Calculated properties

r2SCAN+rVV10 predicts that the band of the bend of CH bonded to two C and Ru (mixed with the Si-O stretch of OH bonded to Ru and Si; the 5th highest in wavenumber of 5 such; 7 modes per cell) at the reacting site before the step O-Ru(C5H5)* + H2O → O-Ru(OH)* + CpH (earlier: RuCp2 binds at O-H and loses Cp as CpH) on α-cristobalite SiO2(101) slab bearing 4.9 single silanols (≡Si-OH) per square nanometer of surface (computational cell 1.6 nm² in area) (remark: such values missed their lab check in r2SCAN+rVV10) has a harmonic wavenumber (intensity-weighted mean) of 852 cm-1 and a harmonic wavenumber with D in place of H of 733 cm-1.
r2SCAN+rVV10 predicts that a shorted capacitor of tetragonal (P42/nmc) Hf0.5Zr0.5O2 (100) between RuAl(110) electrodes (8 cation planes thick, ordered alloy, clamped to the polar phase's lattice, pseudocubic indices, fourfold axis in the plane along the polar phase's long axis, CsCl-type RuAl strained to fit the film, abrupt single-domain model, at the wider of its two interfaces) (remark: not checked against measurements) has an areal density of contacts from the film's Zr to the electrode's Al of 5.0 per nm², a shortest length of contacts from the film's Zr to the electrode's Al of 2.87 Å, a mean length of contacts from the film's Zr to the electrode's Al of 3.02 Å, an areal density of contacts from the film's Hf to the electrode's Al of 6.3 per nm², a shortest length of contacts from the film's Hf to the electrode's Al of 2.97 Å and a mean length of contacts from the film's Hf to the electrode's Al of 3.20 Å.
r2SCAN+rVV10 with HSE06 band edges + a hydrogenic model with r2SCAN's band mass gives the Li(i) defect in Bi3SbTe6 (R-3m) (ordered alloy) (remark: a lower state may be missing; spin-orbit coupling matters here, and is left out; this method missed its lab check) a transition level above valence band (+1/0) of 0.70 eV and a transition level below conduction band (+1/0) of 0.00 eV.
G0W0@ωB97X-D3(BJ)//ωB97X-D3(BJ) predicts that gaseous GeCl3(hfac) (name: trichloro(hexafluoroacetylacetonato)germane) has a binding energy of occupied level 1 (counted from the highest, with levels of like energy grouped) of 10.9 eV, a binding energy of occupied level 2 (counted from the highest, with levels of like energy grouped) of 11.3 eV, a binding energy of occupied level 3 (counted from the highest, with levels of like energy grouped) of 12.2 eV, a binding energy of occupied level 4 (counted from the highest, with levels of like energy grouped) of 12.4 eV, a binding energy of occupied level 5 (counted from the highest, with levels of like energy grouped) of 12.7 eV and a binding energy of occupied level 6 (counted from the highest, with levels of like energy grouped) of 12.9 eV.
r2SCAN+rVV10 gives tetragonal (P4mm) PbZr0.5Ti0.5O3(001) sandwiched between short-circuited V(001) electrodes (16 cation planes thick, ending in (Zr,Ti)O2 below and PbO above, ordered alloy, bcc V strained to fit the film, single domain, polarized away from the top interface) (remark: not checked against measurements; the electrode is strained by up to 5.3%; an interface reacted; carriers spilled into the film in r2SCAN+rVV10, so barriers and fields reflect a pinned band edge, not the interface) an out-of-plane polarization in the film's middle as a share of the bulk's of 85 %.
HSE06 ΔSCF on r2SCAN+rVV10 geometries gives a C atom (bonded to 3 H and C) of intact adsorbed acetic acid on bare Si(111), with adatoms and rest atoms (2×2) (coverage 0.65 per nm²) (remark: the real surface's full reconstruction is left out; at best metastable, as a reacted form is lower; a bond of the surface opens) a core-level C 1s binding energy (from the vacuum level of the adsorbate-free surface, calibrated to one measured line) of 289.65 eV.
HSE06 on r2SCAN geometries predicts that an O atom (of a hydroxyl; neighbours In at 2.17 Å (which has 5 O), In at 2.26 Å (6 O), Zn at 2.26 Å (5 O); H at 0.971 Å; 0.97 Å from the defect) at interstitial H (charge +1; as a hydroxyl; nearest metals In at 2.6 Å, Zn at 2.7 Å, In at 2.8 Å, Zn at 2.9 Å and In at 3.0 Å) in amorphous In-Ga-Zn oxide (In:Ga:Zn = 1:2:1) (remark: such values missed their lab check; a learned potential made the glass) has a quadrupole coupling C_Q of ¹⁷O of -6.73 MHz and a field-gradient asymmetry η of 0.80.
hybrid DFT (HSE06) predicts that the Pd(Zr) defect in baddeleyite (ZrO2) (charge -1, spin 1/2, about C1 symmetry, nucleus: Zr with 7 O at 2.00 to 2.32 Å, 3.94 Å from the atom with the most spin) (remark: hardly checked against measurements for such a metal; the isotropic part lacks core polarization) has an axial ⁹¹Zr hyperfine coupling b (A∥ = a + 2b) of -1.34 MHz.
DFT (r2SCAN) gives an O atom (bonded to 3 In and 1 Zn; 3.16 Å from the defect) at an O vacancy holding two H (charge 0; as two H on metals; the missing O was bonded to 2 In and 2 Zn; nearest metals In at 2.1 Å, Zn at 2.2 Å, Zn at 2.4 Å, In at 2.8 Å and Zn at 3.0 Å) in amorphous InZnO_x (In/Zn = 1/2) (remark: such values missed their lab check; a learned potential made the glass; includes a lasting rearrangement of the glass; the sign means little, as η is near 1) a quadrupole coupling C_Q of ¹⁷O of 2.18 MHz and a field-gradient asymmetry η of 0.91.
DFT-PBEsol predicts that the band of the Si-H stretch of SiH2 bonded to N and O (the higher in wavenumber of 2 such; one mode per cell) at the reacting site before the step O-H* + O-SiH2(NEt2)* → (O)2SiH2* + HNEt2 (earlier: SiH2(NEt2)2 binds at O-H and loses NEt2 as HNEt2) on amorphous InGaZnO4 with 6.9 OH per nm² (1.2 nm² cell) (remark: not checked against measurements; one small patch, and a learned potential made the glass) has an infrared intensity (per cell, field normal to the surface) of 1.0 km/mol.
r2SCAN on HSE06 geometries predicts that the P(Si)–P(Si) pair in hafnon (HfSiO4) (-1 charge state, S = 1/2, symmetry close to C1) (remark: this charge is never the stable one) has a net spin on all the Hf atoms of 0.07 electrons, a net spin on all the O atoms of 0.40 electrons, a net spin on all the P atoms of 0.52 electrons and a net spin on all the Si atoms of 0.01 electrons.
r2SCAN+rVV10 gives the reaction N-H* + Sn(tBu)(NMe2)3 → N-Sn(tBu)(NMe2)2* + HNMe2 (first ligand exchange) on β-Si3N4(0001) with respective NH2 and NH surface densities of 6.0 and 6.0 nm⁻² (simulation box cross-sectional area: 1.50 nm2) a highest occupied level of the slab (before the step, relative to vacuum) of -4.24 eV, a lowest unoccupied level of the slab (before the step, relative to vacuum) of -0.54 eV and a change in the cell's outward dipole (at the transition state, from the surface before the step) of -0.08 e Å.
r2SCAN-D4/SMD//B3LYP-D4 predicts that the aqueous cleavage of the Si-O bond of Si(OH)3-OPO(OH)2 (a cluster model of phosphosilicate glass) by two HF (1 M pre-complexed etchant, +3 explicit H2O, associative route) (remark: this method missed its lab check) has a Gibbs energy of the reactant complex relative to the separated reactants (25 °C) of -12.6 kJ/mol, a Gibbs energy of the first transition state relative to the separated reactants (Si-F forms and H transfer, 25 °C) of 15.8 kJ/mol, a Gibbs energy of the intermediate relative to the separated reactants (adduct, 25 °C) of -25.6 kJ/mol, a Gibbs energy of the second transition state relative to the separated reactants (Si-O breaks, 25 °C) of -5.5 kJ/mol and a Gibbs energy of the product complex relative to the separated reactants (25 °C) of -46.1 kJ/mol.
r2SCAN+rVV10 predicts that a surface As atom (bonded to 3 Ga, and to Ti of the adsorbate; 0.2 Å below the adsorbate-free surface's top heavy atom) beside the adsorbed product of the step Ti(NMe2)4 → Ti(NMe2)3* + NMe2* on clean GaAs(110) surface (surface concentration Γ = 0.74 nm⁻²) (remark: the product may have lower forms) has a shortest bond length As-Ga of 2.40 Å, a longest bond length As-Ga of 2.57 Å and a bond length As-Ti (to the adsorbate) of 2.58 Å.
HSE06 on r2SCAN+rVV10 geometries gives SnS-structured monolayer PbSnSeTe with Sn and Se uppermost and Pb and Te lowermost (optimized from a polar starting geometry) (remark: not checked against measurements; another form is lower than the polar one) a calculated band gap of 1.58 eV.
r2SCAN with HSE06 band edges predicts that the Bi(Zn) defect in sphalerite (ZnS) (optimal growth conditions for doping, Bi at 0 eV and Zn at -1.26 eV on a chemical-potential scale where the pure elements are 0) (remark: not checked against measurements) has a formation energy with Fermi level at valence band top (charge +1) of -0.03 eV, a formation energy with Fermi level at valence band top (charge 0) of 2.43 eV, a formation energy with Fermi level at valence band top (charge -1) of 5.56 eV, a formation energy with Fermi level at valence band top (charge -2) of 9.35 eV, a formation energy with Fermi level at valence band top (charge -3) of 13.14 eV and a formation energy with Fermi level in mid gap of 1.66 eV.